Simulation summary

second transition state in the aqueous cleavage of the Zr-O bond of Zr(OH)3-OSi(OH)3 (a cluster model of a silicate of Zr) by HF, 3 further explicit waters, etchant at 1 mol/L, a path on which the metal first binds the new group; at this point: 2 H transfers
functional: B3LYP-D4/C-PCM
Zr–O(leaving group) distance: 2.251 Å
modulus of the imaginary frequency ωi: 664 cm^-1

gaseous Zr(OEt), name: ethoxozirconium
functional: ωB97X-D3(BJ)
Zr–O interatomic distance: 1.858 Å

gaseous Zr(OMe)2⁺, doublet, cation of: dimethoxozirconium
functional: ωB97X-D3(BJ)
center–ligand internuclear distance R(Zr–O): 1.845 Å
θ(O–Zr–O): 111 degrees

fourth transition state in the aqueous cleavage of the Zr-O bond of Zr(OH)3-OZr(OH)3 (a cluster model of ZrO2) by HO2⁻ (keeping its O-O bond), 3 further explicit waters, etchant at 1 mol/L, a path on which the metal first binds the new group; at this point: 2 H transfers
functional: B3LYP-D4/C-PCM
Zr–O(leaving group) distance: 2.095 Å
modulus of the imaginary frequency ωi: 408 cm^-1

gaseous ZrOCl, name: chlorooxozirconium
functional: ωB97X-D3(BJ)
Zr–O interatomic distance: 1.720 Å
Zr–Cl interatomic distance: 2.358 Å
Cl–Zr–O valence angle: 112 degrees

TS2 for Zr–O bond cleavage in Zr(OH)₃-OZr(OH)₃ (ZrO₂ cluster model) by aqueous H₂PO₄⁻, 3 further explicit waters, etchant at 1 mol/L, a path on which the metal first binds the new group; at this point: H transfer
functional: B3LYP-D4/C-PCM
Zr–O(leaving group) distance: 2.028 Å
modulus of the imaginary frequency ωi: 924 cm^-1

the first transition state in the aqueous cleavage of the Zr-O bond of ZrF3-OZr(OH)3 (a cluster model of ZrO2) by HCl, 3 further explicit waters, etchant at 1 mol/L, its parts already together, a path on which the metal first binds the new group; at this point: Zr-Cl forms
functional: B3LYP-D4/C-PCM
Zr–O(leaving group) distance: 2.070 Å
modulus of the imaginary frequency ωi: 58 cm^-1
bond-forming Zr–Cl distance: 3.639 Å
angle of the bond being formed to the leaving-group bond: 73 degrees

third intermediate in the aqueous cleavage of the Zr-O bond of Zr(OH)3-OZr(OH)3 (a cluster model of ZrO2) by HF2⁻ with NH4⁺, 3 further explicit waters, etchant at 1 mol/L, its parts already together, a path on which the metal first binds the new group; at this point: with the bond whole and a new group other than water on the metal
functional: B3LYP-D4/C-PCM
Zr–O(leaving group) distance: 2.213 Å

second transition state in the aqueous cleavage of the Zr-O bond of Zr(OH)3-OZr(OH)3 (a cluster model of ZrO2) by two HF, 3 further explicit waters, etchant at 1 mol/L, its parts already together, a path on which the metal first binds the new group; at this point: Zr-F forms and 2 H transfers
functional: B3LYP-D4/C-PCM
Zr–O(leaving group) distance: 2.179 Å
modulus of the imaginary frequency ωi: 71 cm^-1
bond-forming Zr–F distance: 3.178 Å
angle of the bond being formed to the leaving-group bond: 73 degrees

first transition state in the aqueous cleavage of the Zr-O bond of ZrF3-OZr(OH)3 (a cluster model of ZrO2) by H2O2 (keeping its O-O bond), 3 further explicit waters, etchant at 1 mol/L, a path on which the metal first binds the new group; at this point: Zr-O forms
functional: B3LYP-D4/C-PCM
Zr–O(leaving group) distance: 2.192 Å
modulus of the imaginary frequency ωi: 67 cm^-1
bond-forming Zr–O distance: 3.330 Å
angle of the bond being formed to the leaving-group bond: 91 degrees

first intermediate in the aqueous cleavage of the Zr-O bond of Zr(OH)3-OSi(OH)3 (a cluster model of a silicate of Zr) by HF with H3O⁺, 3 further explicit waters, etchant at 1 mol/L, its parts already together, a path on which the metal first binds the new group; at this point: with the bond whole and a new group other than water on the metal
functional: B3LYP-D4/C-PCM
Zr–O(leaving group) distance: 1.993 Å
length of the new Zr-F bond: 1.982 Å
angle between the newly formed bond and the leaving-group bond: 97 degrees

gaseous Zr(OMe)3(SMe)
functional: PBE0-D3(BJ)
Zr-O bond length (central atom to ligand): 1.909 Å
Zr-S bond length (central atom to ligand): 2.464 Å
intrinsic atomic orbital (IAO) charge of the central Zr atom: 1.48 e
q_Bader(Zr), central atom: 2.53 e

ZrO₂ cluster model Zr(OH)₃-OZr(OH)₃ in the intermediate state of its Zr–O bond-breaking reaction with F⁻ in water, 3 further explicit waters, etchant at 1 mol/L, a path on which the metal first binds the new group; at this point: with the bond whole and a new group other than water on the metal
functional: B3LYP-D4/C-PCM
Zr–O(leaving group) distance: 2.190 Å
length of the new Zr-F bond: 2.066 Å
angle between the newly formed bond and the leaving-group bond: 84 degrees

second transition structure along the aqueous pathway for H₃O⁺-assisted Zr–O scission by HF in ZrO₂ modeled as a Zr(OH)₂F-OZr(OH)₃ cluster, 3 further explicit waters, etchant at 1 mol/L, its parts already together, a path on which the metal first binds the new group; at this point: 2 H transfers
functional: B3LYP-D4/C-PCM
Zr–O(leaving group) distance: 1.959 Å
modulus of the imaginary frequency ωi: 398 cm^-1

transition state 1 in the aqueous-phase Zr–O scission of the ZrO₂ model cluster Zr(OH)₂F-OZr(OH)₃ by HCl, 3 further explicit waters, etchant at 1 mol/L, its parts already together, a path on which the metal first binds the new group; at this point: Zr-Cl forms
functional: B3LYP-D4/C-PCM
Zr–O(leaving group) distance: 2.133 Å
modulus of the imaginary frequency ωi: 77 cm^-1
bond-forming Zr–Cl distance: 3.330 Å
angle of the bond being formed to the leaving-group bond: 70 degrees

the first intermediate in the aqueous cleavage of the Zr-O bond of Zr(OH)3-OZr(OH)3 (a cluster model of ZrO2) by H2SO4, 3 further explicit waters, etchant at 1 mol/L, its parts already together, a path on which the metal first binds the new group; at this point: with the bond whole and a new group other than water on the metal
functional: B3LYP-D4/C-PCM
Zr–O(leaving group) distance: 2.153 Å

gaseous ZrO2, name: zirconium dioxide
functional: ωB97X-D3(BJ)
center–ligand internuclear distance R(Zr–O): 1.761 Å
θ(O–Zr–O): 110 degrees

gaseous ZrOF2, name: difluorooxozirconium
functional: ωB97X-D3(BJ)
Zr–O interatomic distance: 1.734 Å
center–ligand internuclear distance R(Zr–F): 1.945 Å
θ(F–Zr–F): 123 degrees
F–Zr–O valence angle: 114 degrees

gaseous Zr(OiPr)3⁺, singlet, cation of: triisopropoxozirconium
functional: ωB97X-D3(BJ)
center–ligand internuclear distance R(Zr–O): 1.870 Å
θ(O–Zr–O): 112 degrees

transition state in the aqueous cleavage of the Zr-O bond of ZrF3-OZr(OH)3 (a cluster model of ZrO2) by water, 3 further explicit waters, in pure water, hydrolysis; at this point: Zr-O breaks
functional: B3LYP-D4/C-PCM
Zr–O(leaving group) distance: 2.925 Å
modulus of the imaginary frequency ωi: 112 cm^-1

TS2 for Zr–O bond cleavage in Zr(OH)₂F-OZr(OH)₃ (ZrO₂ cluster model) by aqueous HF₂⁻, 3 further explicit waters, etchant at 1 mol/L, a path on which the metal first binds the new group; at this point: Zr-F forms
functional: B3LYP-D4/C-PCM
Zr–O(leaving group) distance: 2.148 Å
modulus of the imaginary frequency ωi: 97 cm^-1
bond-forming Zr–F distance: 3.077 Å
angle of the bond being formed to the leaving-group bond: 78 degrees

first TS on the Zr–O cleavage pathway for F⁻ attack on the ZrO₂ model cluster ZrF₃-OZr(OH)₃ in aqueous solution, 3 further explicit waters, etchant at 1 mol/L, a path on which the metal first binds the new group; at this point: Zr-F forms
functional: B3LYP-D4/C-PCM
Zr–O(leaving group) distance: 2.128 Å
modulus of the imaginary frequency ωi: 78 cm^-1
bond-forming Zr–F distance: 3.448 Å
angle of the bond being formed to the leaving-group bond: 74 degrees

first transition state in the aqueous cleavage of the Zr-O bond of Zr(OH)3-OSi(OH)3 (a cluster model of a silicate of Zr) by H3PO4, 3 further explicit waters, etchant at 1 mol/L, a path on which the metal first binds the new group; at this point: Zr-O forms
functional: B3LYP-D4/C-PCM
Zr–O(leaving group) distance: 1.971 Å
modulus of the imaginary frequency ωi: 75 cm^-1
bond-forming Zr–O distance: 3.286 Å
angle of the bond being formed to the leaving-group bond: 92 degrees

fourth transition state in the aqueous cleavage of the Zr-O bond of Zr(OH)3-OZr(OH)3 (a cluster model of ZrO2) by H2O2 (keeping its O-O bond), 3 further explicit waters, etchant at 1 mol/L, a path on which the metal first binds the new group; at this point: Zr-O breaks
functional: B3LYP-D4/C-PCM
Zr–O(leaving group) distance: 3.339 Å
modulus of the imaginary frequency ωi: 70 cm^-1

third transition state in the aqueous cleavage of the Zr-O bond of Zr(OH)3-OZr(OH)3 (a cluster model of ZrO2) by two HF, 3 further explicit waters, etchant at 1 mol/L, its parts already together, a path on which the metal first binds the new group; at this point: 2 H transfers
functional: B3LYP-D4/C-PCM
Zr–O(leaving group) distance: 2.304 Å
modulus of the imaginary frequency ωi: 666 cm^-1

first transition state in the aqueous cleavage of the Zr-O bond of Zr(OH)3-OSi(OH)3 (a cluster model of a silicate of Zr) by H2O2 (keeping its O-O bond), 3 further explicit waters, etchant at 1 mol/L, a path on which the metal first binds the new group; at this point: Zr-O forms
functional: B3LYP-D4/C-PCM
Zr–O(leaving group) distance: 2.005 Å
modulus of the imaginary frequency ωi: 90 cm^-1
bond-forming Zr–O distance: 3.045 Å
angle of the bond being formed to the leaving-group bond: 83 degrees

gaseous Zr(OiPr)4, name: tetraisopropoxozirconium
functional: ωB97X-D3(BJ)
center–ligand internuclear distance R(Zr–O): 1.931 Å
minimum bond angle θ(O–Zr–O): 109 degrees
θ_max(O–Zr–O): 110 degrees

gaseous Zr(OtBu)4
functional: PBE0-D3(BJ)
Zr-O bond length (central atom to ligand): 1.925 Å
intrinsic atomic orbital (IAO) charge of the central Zr atom: 1.57 e
q_Bader(Zr), central atom: 2.64 e

second intermediate in the aqueous cleavage of the Zr-O bond of Zr(OH)3-OZr(OH)3 (a cluster model of ZrO2) by two HF, 3 further explicit waters, etchant at 1 mol/L, its parts already together, a path on which the metal first binds the new group; at this point: with the bond whole and a new group other than water on the metal
functional: B3LYP-D4/C-PCM
Zr–O(leaving group) distance: 2.169 Å